Simulation summary

Task: estimate the r2SCAN result for Al incorporated on the Mo sublattice ($\mathrm{Al_{Mo}}$) (site 4 of 4) in ordered MoSe$_{0.75}$Te$_{1.25}$ (#6) (12.5% Al doping) (remark: doubtful: the moment doesn't fit the electron count, so bands are partly filled on this k-mesh).
Answer: net spin magnetic moment per cell 0.556 μ_B and maximum atom-resolved spin moment 0.454 μ_B